r2SCAN+U+rVV10 run on LiWCl₆ [P1] finished: electron mass (at 10° from [1−10]) = 4.2 m_e, electron mass (at 10° from [110]) = 5.6 m_e, electron mass (at 3° from the normal to the ab plane) = 38 m_e
r2SCAN+rVV10 run on Ba₂MgIn₂As₄ [C2/m] finished: electron mass (along b) = 0.21 m_e, electron mass (at 30° from [101]) = 0.23 m_e, electron mass (at 12° from [10−1]) = 2.5 m_e
r2SCAN+U+rVV10 run on NH₄FeCl₃ [P1] finished: electron mass (along a) = 15 m_e
r2SCAN+rVV10 run on C4H9NO [P21/c] finished: electron mass (at 15° from the normal to the bc plane) = 1.9 m_e, electron mass (at 15° from c) = 5.0 m_e, electron mass (along b) = 5.3 m_e
r2SCAN meta-GGA run on Cu8SiSe6 [Pmn21] finished: electron mass (along b) = 0.17 m_e, electron mass (along c) = 0.18 m_e, electron mass (along a) = 0.22 m_e
r2SCAN+rVV10 run on CuSe₃I [R-3m] finished: electron mass (in the ab plane) = 0.44 m_e, electron mass (along c) = 0.58 m_e
r2SCAN+U+rVV10 run on MoS2Br12 [C2/m] finished: electron mass (along a) = 20 m_e, electron mass (along b) = 25 m_e
r2SCAN+U run on K₂CuUCl₈ [P2/m] finished: electron mass (along b) = 1.2 m_e
r2SCAN+rVV10 run on Cs₈Bi₂Te [Immm] finished: electron mass (along c) = 0.25 m_e, electron mass (along a) = 0.26 m_e, electron mass (along b) = 0.27 m_e
r2SCAN+rVV10 run on In₂Te₅(II) finished: electron mass (along b) = 0.32 m_e, electron mass (along a) = 0.59 m_e, electron mass (normal to the ab plane) = 1.7 m_e
r2SCAN+rVV10 run on C₁₀H₁₂S₄ [P-1] finished: electron mass (at 13° from [111]) = 2.0 m_e, electron mass (at 9° from [1−11]) = 3.1 m_e, electron mass (at 9° from [10−1]) = 39 m_e
r2SCAN+rVV10 run on Cs₃Ce₂AcS₆ [C2/m] finished: electron mass (at 17° from [101]) = 0.66 m_e, electron mass (along b) = 0.67 m_e, electron mass (at 10° from [10−1]) = 0.68 m_e
r2SCAN meta-GGA run on ErMo₂SbO₉ [C2/c] finished: electron mass (at 18° from c) = 1.9 m_e, electron mass (along b) = 3.2 m_e, electron mass (at 18° from the normal to the bc plane) = 3.5 m_e
r2SCAN+U run on Cr(SeO₃)F [P-1] finished: electron mass (along a) = 0.79 m_e, electron mass (at 4° from c) = 2.5 m_e, electron mass (at 4° from the normal to the ac plane) = 9.9 m_e
r2SCAN meta-GGA run on christelite (Cu₂Zn₃(SO₄)₂(OH)₆·4H₂O) finished: electron mass (along b) = 17 m_e
r2SCAN meta-GGA run on Rb₂TlSbO₄ [I-4] finished: electron mass (in the ab plane) = 6.7 m_e, electron mass (along c) = 0.97 m_e
r2SCAN+rVV10 run on GeAs₄Se₇ [P-3m1] finished: electron mass (in the ab plane) = 0.17 m_e, electron mass (along c) = 2.4 m_e
r2SCAN+U run on RbNaCoO₃ [C2/c] finished: electron mass (along c) = 1.1 m_e, electron mass (normal to the bc plane) = 2.0 m_e
r2SCAN+rVV10 run on Fr₂Na₃Cl₅ [Immm] finished: electron mass (along a) = 0.47 m_e, electron mass (along b) = 0.48 m_e, electron mass (along c) = 0.59 m_e
r2SCAN meta-GGA run on AcTc₂O₈Br [C2/m] finished: electron mass (along b) = 1.4 m_e, electron mass (at 7° from a) = 1.6 m_e, electron mass (at 7° from the normal to the ab plane) = 4.9 m_e
r2SCAN+rVV10 run on Ba₂Ag₂TeSe₂ [C2/m] finished: electron mass (normal to the bc plane) = 0.23 m_e, electron mass (along b) = 0.25 m_e, electron mass (along c) = 0.37 m_e
r2SCAN+rVV10 run on Y₃AlSe₆ [Cmc2₁] finished: electron mass (along a) = 0.29 m_e, electron mass (along b) = 1.4 m_e, electron mass (along c) = 2.6 m_e
r2SCAN+U+rVV10 run on Cs₃Mo₂I₉ [P6₃/mmc] finished: electron mass (in the ab plane) = 1.3 m_e, electron mass (along c) = 20 m_e
r2SCAN+rVV10 run on Ba₂HCl₃ [Ibam] finished: electron mass (along a) = 0.60 m_e, electron mass (along c) = 1.0 m_e, electron mass (along b) = 5.8 m_e